We ran PBEsol on In-doped m-HfO2 (P21/c), 6.25 cat% In, with 1.56% compensating O vacancies (lattice-matched to the polar phase's (001) plane under 0% biaxial strain, own minimum-energy orientation, cation disorder from a single Hf30In2O63 SQS) (remark: not checked against measurements) and found that its min(a_pc, b_pc, c_pc) is 5.028 Å, its intermediate pseudocubic lattice parameter is 5.231 Å and its longest pseudocubic lattice constant is 5.273 Å.
We ran r²SCAN+rVV10 on tetragonal HfO2:Gd,Nb (P42/nmc, 12.5% Gd and 12.5% Nb relative to all cations) (zero stress, one Hf24Gd4Nb4O64 special quasirandom structure (SQS)) (remark: not checked against measurements) and found that its min(a_pc, b_pc, c_pc) is 5.096 Å, its intermediate pseudocubic lattice parameter is 5.111 Å and its longest pseudocubic lattice constant is 5.184 Å.
When non-polar orthorhombic (Pbcn) HfO2 with Ti on 6.25% of the cation sites (clamped to the polar phase's (001) plane at -2% biaxial strain, in its own lowest orientation, one quasi-random Hf30Ti2O64 cell) is calculated with r2SCAN (remark: not checked against measurements), the min(a_pc, b_pc, c_pc) is 4.911 Å, the intermediate pseudocubic lattice parameter is 5.137 Å and the longest pseudocubic lattice constant is 5.728 Å.
When Pbcn-phase Hf0.5Zr0.5O2 with Pb substituting 3.12% of the cations, compensated by O vacancies at 1.56% of O sites (zero stress, one Zr16Hf15PbO63 special quasirandom structure (SQS)) is calculated with r2SCAN (remark: not checked against measurements), the min(a_pc, b_pc, c_pc) is 4.958 Å, the intermediate pseudocubic lattice parameter is 5.235 Å and the longest pseudocubic lattice constant is 5.726 Å.
We ran r²SCAN+rVV10 on m-HfO2 (space group P21/c) with substitutional Al at 6.25% of cation sites and F at 3.12% of anion sites (zero stress, one Hf30Al2O62F2 special quasirandom structure (SQS)) (remark: not checked against measurements) and found that its min(a_pc, b_pc, c_pc) is 5.085 Å, its intermediate pseudocubic lattice parameter is 5.131 Å and its longest pseudocubic lattice constant is 5.286 Å.
We ran LDA on monoclinic (P21/c) ZrO2 with Y on 6.25% of the cation sites and Ta on 6.25% of the cation sites (stress-free, one quasi-random Zr28Y2Ta2O64 cell) (remark: not checked against measurements) and found that its min(a_pc, b_pc, c_pc) is 5.091 Å, its intermediate pseudocubic lattice parameter is 5.188 Å and its longest pseudocubic lattice constant is 5.241 Å.
We ran LDA on (Lu, Ta):Hf0.5Zr0.5O2, antipolar orthorhombic Pbca, Lu/(all cations) = 12.5%, Ta/(all cations) = 12.5% (zero stress, one Hf12Zr12Lu4Ta4O64 special quasirandom structure (SQS)) (remark: not checked against measurements) and found that its min(a_pc, b_pc, c_pc) is 4.968 Å, its intermediate pseudocubic lattice parameter is 5.022 Å and its longest pseudocubic lattice constant is 5.190 Å.
We ran HSE06 on Cr-doped m-ZrO2 (P21/c), 18.8 cat% Cr, with 4.69% compensating O vacancies (zero stress, one Zr26Cr6O61 special quasirandom structure (SQS)) (remark: not checked against measurements) and found that its min(a_pc, b_pc, c_pc) is 5.117 Å, its intermediate pseudocubic lattice parameter is 5.122 Å and its longest pseudocubic lattice constant is 5.282 Å.
When tetragonal (P42/nmc) ZrO2 with Sb on 12.5% of the cation sites and compensating vacancies on 3.12% of the O sites (stress-free, one quasi-random Zr28Sb4O62 cell) is calculated with PBEsol (remark: not checked against measurements; the tetragonal cell is distorted, and is tetragonal only on average), the min(a_pc, b_pc, c_pc) is 5.088 Å, the intermediate pseudocubic lattice parameter is 5.118 Å and the longest pseudocubic lattice constant is 5.225 Å.
We ran r2SCAN on Ce-doped t-ZrO2 (P42/nmc, 6.25% Ce on cation sites) (zero stress, one Zr30Ce2O64 special quasirandom structure (SQS)) and found that its min(a_pc, b_pc, c_pc) is 5.114 Å, its intermediate pseudocubic lattice parameter is 5.116 Å and its longest pseudocubic lattice constant is 5.244 Å.
We ran PBEsol on co-substituted antipolar Pbca-HfO2 with La at a cation fraction of 3.12% and F at an anion fraction of 1.56% (zero stress, one Hf31LaO63F special quasirandom structure (SQS)) (remark: not checked against measurements) and found that its min(a_pc, b_pc, c_pc) is 5.016 Å, its intermediate pseudocubic lattice parameter is 5.069 Å and its longest pseudocubic lattice constant is 5.231 Å.
We ran LDA on tetragonal HfO2:In,Nb (P42/nmc, 6.25% In and 6.25% Nb relative to all cations) (zero stress, one Hf28In2Nb2O64 special quasirandom structure (SQS)) (remark: not checked against measurements; the tetragonal cell is distorted, and is tetragonal only on average) and found that its min(a_pc, b_pc, c_pc) is 5.020 Å, its intermediate pseudocubic lattice parameter is 5.022 Å and its longest pseudocubic lattice constant is 5.134 Å.
We ran r2SCAN on tetragonal (P42/nmc) Hf0.5Zr0.5O2 with uncompensated vacancies on 4.69% of the O sites (stress-free, one quasi-random Hf16Zr16O61 cell) (remark: not checked against measurements) and found that its min(a_pc, b_pc, c_pc) is 5.066 Å, its intermediate pseudocubic lattice parameter is 5.068 Å and its longest pseudocubic lattice constant is 5.197 Å.
We ran r²SCAN+rVV10 on (In, Ta):ZrO2, antipolar orthorhombic Pbca, In/(all cations) = 3.12%, Ta/(all cations) = 3.12% (zero stress, one Zr30InTaO64 special quasirandom structure (SQS)) (remark: not checked against measurements) and found that its min(a_pc, b_pc, c_pc) is 5.029 Å, its intermediate pseudocubic lattice parameter is 5.082 Å and its longest pseudocubic lattice constant is 5.256 Å.
We ran r2SCAN on the tetragonal P42/nmc phase of Hf0.5Zr0.5O2 with La (12.5% of cation sites) and Si (6.25% of cation sites), charge-balanced by vacancies on 3.12% of the O sublattice (zero stress, one Hf13Zr13La4Si2O62 special quasirandom structure (SQS)) (remark: not checked against measurements; the tetragonal cell is distorted, and is tetragonal only on average) and found that its min(a_pc, b_pc, c_pc) is 5.150 Å, its intermediate pseudocubic lattice parameter is 5.205 Å and its longest pseudocubic lattice constant is 5.206 Å.
We ran r2SCAN on P42/nmc-phase Hf0.5Zr0.5O2 whose cation sites are 6.25% Al and whose O sites are 1.56% vacant, the vacancies compensating the dopant (lattice-matched to the polar phase's (001) plane under -2% biaxial strain, own minimum-energy orientation, cation disorder from a single Hf15Zr15Al2O63 SQS) (remark: not checked against measurements) and found that its min(a_pc, b_pc, c_pc) is 4.929 Å, its intermediate pseudocubic lattice parameter is 5.115 Å and its longest pseudocubic lattice constant is 5.155 Å.
When m-phase ZrO2 (P21/c), uncompensated V_O site fraction 3.12% (Zr32O62 supercell, zero stress) is calculated with PBEsol (remark: not checked against measurements), the min(a_pc, b_pc, c_pc) is 5.123 Å, the intermediate pseudocubic lattice parameter is 5.211 Å and the longest pseudocubic lattice constant is 5.283 Å.
When tetragonal HfO2 (P42/nmc) with Zr on 25% of cation sites in a layer-by-layer filling of adjacent cation planes normal to the polar phase's b axis (Hf24Zr8O64 supercell, zero stress) is calculated with r2SCAN, the min(a_pc, b_pc, c_pc) is 5.066 Å, the intermediate pseudocubic lattice parameter is 5.067 Å and the longest pseudocubic lattice constant is 5.207 Å.
When Al-substituted polar orthorhombic ZrO2 with Al on 6.25% of cation sites and 1.56% of the O sites vacant to compensate it (lattice-matched to the polar phase's (001) plane under -2% biaxial strain, own minimum-energy orientation, cation disorder from a single Zr30Al2O63 SQS) is calculated with r²SCAN+rVV10 (remark: not checked against measurements), the min(a_pc, b_pc, c_pc) is 4.943 Å, the intermediate pseudocubic lattice parameter is 5.151 Å and the longest pseudocubic lattice constant is 5.274 Å.
We ran r2SCAN on monoclinic (P21/c) HfO2 with Gd on 3.12% of the cation sites and Nb on 3.12% of the cation sites (stress-free, one quasi-random Hf30GdNbO64 cell) (remark: not checked against measurements) and found that its min(a_pc, b_pc, c_pc) is 5.122 Å, its intermediate pseudocubic lattice parameter is 5.191 Å and its longest pseudocubic lattice constant is 5.300 Å.
We ran PBEsol on Al-Nb co-doped Pbcn HfO2 (3.12 cat.% Al, 3.12 cat.% Nb) (zero stress, one Hf30AlNbO64 special quasirandom structure (SQS)) (remark: not checked against measurements) and found that its min(a_pc, b_pc, c_pc) is 4.887 Å, its intermediate pseudocubic lattice parameter is 5.178 Å and its longest pseudocubic lattice constant is 5.695 Å.
When antipolar orthorhombic Pbca ZrO2 (-1% biaxial strain relative to the polar phase's (111) plane, lowest-energy orientation for this phase) is calculated with PBEsol (remark: not checked against measurements), the min(a_pc, b_pc, c_pc) is 5.012 Å, the intermediate pseudocubic lattice parameter is 5.054 Å and the longest pseudocubic lattice constant is 5.231 Å.
When tetragonal HfO2 (P42/nmc) (+3% biaxial strain relative to the polar phase's (011) plane, lowest-energy orientation for this phase) is calculated with LDA (remark: not checked against measurements; the tetragonal cell is distorted, and is tetragonal only on average), the min(a_pc, b_pc, c_pc) is 4.987 Å, the intermediate pseudocubic lattice parameter is 4.987 Å and the longest pseudocubic lattice constant is 5.338 Å.
When monoclinic (P21/c) HfO2 with Al on 6.25% of the cation sites, Ti on 3.12% of the cation sites and compensating vacancies on 1.56% of the O sites (stress-free, one quasi-random Hf29Al2TiO63 cell) is calculated with r²SCAN+rVV10 (remark: not checked against measurements), the min(a_pc, b_pc, c_pc) is 5.087 Å, the intermediate pseudocubic lattice parameter is 5.121 Å and the longest pseudocubic lattice constant is 5.284 Å.
When Sc-substituted polar orthorhombic ZrO2 with Sc on 6.25% of cation sites and 1.56% of the O sites vacant to compensate it (lattice-matched to the polar phase's (111) plane under -1% biaxial strain, own minimum-energy orientation, cation disorder from a single Zr30Sc2O63 SQS) is calculated with LDA (remark: not checked against measurements), the min(a_pc, b_pc, c_pc) is 5.000 Å, the intermediate pseudocubic lattice parameter is 5.027 Å and the longest pseudocubic lattice constant is 5.177 Å.
We ran r2SCAN on monoclinic (P21/c) Hf0.5Zr0.5O2 with Ge on 6.25% of the cation sites (stress-free, one quasi-random Hf15Zr15Ge2O64 cell) (remark: not checked against measurements) and found that its min(a_pc, b_pc, c_pc) is 5.119 Å, its intermediate pseudocubic lattice parameter is 5.144 Å and its longest pseudocubic lattice constant is 5.346 Å.
When polar orthorhombic (Pca21) HfO2 with Ba on 3.12% of the cation sites and compensating vacancies on 1.56% of the O sites (clamped to the polar phase's (001) plane at -2% biaxial strain, in its own lowest orientation, one quasi-random Hf31BaO63 cell) is calculated with r²SCAN+rVV10 (remark: not checked against measurements), the min(a_pc, b_pc, c_pc) is 4.919 Å, the intermediate pseudocubic lattice parameter is 5.148 Å and the longest pseudocubic lattice constant is 5.270 Å.
We ran r²SCAN+rVV10 on Sc-Nb co-doped Pbcn HfO2 (12.5 cat.% Sc, 12.5 cat.% Nb) (zero stress, one Hf24Sc4Nb4O64 special quasirandom structure (SQS)) (remark: not checked against measurements) and found that its min(a_pc, b_pc, c_pc) is 4.873 Å, its intermediate pseudocubic lattice parameter is 5.184 Å and its longest pseudocubic lattice constant is 5.706 Å.
We ran r2SCAN on monoclinic Hf0.5Zr0.5O2 (P21/c) (lattice-matched to the polar phase's (101) plane under -3% biaxial strain, own minimum-energy orientation, cation disorder from a single Hf16Zr16O64 SQS) (remark: not checked against measurements; the monoclinic phase is strongly distorted) and found that its min(a_pc, b_pc, c_pc) is 4.899 Å, its intermediate pseudocubic lattice parameter is 5.224 Å and its longest pseudocubic lattice constant is 5.492 Å.
We ran r²SCAN+rVV10 on m-HfO2 (space group P21/c) with substitutional V at 12.5% of cation sites and N at 6.25% of anion sites (zero stress, one Hf28V4O60N4 special quasirandom structure (SQS)) (remark: not checked against measurements) and found that its min(a_pc, b_pc, c_pc) is 5.074 Å, its intermediate pseudocubic lattice parameter is 5.126 Å and its longest pseudocubic lattice constant is 5.283 Å.
When the antipolar Pbca phase of ZrO2 with Fe substituted on 18.8% of the cation sites and 4.69% of the O sites vacant for charge compensation (zero stress, one Zr26Fe6O61 special quasirandom structure (SQS)) is calculated with r²SCAN+rVV10 (remark: not checked against measurements), the min(a_pc, b_pc, c_pc) is 5.016 Å, the intermediate pseudocubic lattice parameter is 5.066 Å and the longest pseudocubic lattice constant is 5.211 Å.
When tetragonal (P42/nmc) HfO2 with Mn on 6.25% of the cation sites and compensating vacancies on 3.12% of the O sites (stress-free, one quasi-random Hf30Mn2O62 cell) is calculated with r2SCAN (remark: not checked against measurements; the tetragonal cell is distorted, and is tetragonal only on average), the min(a_pc, b_pc, c_pc) is 5.081 Å, the intermediate pseudocubic lattice parameter is 5.095 Å and the longest pseudocubic lattice constant is 5.141 Å.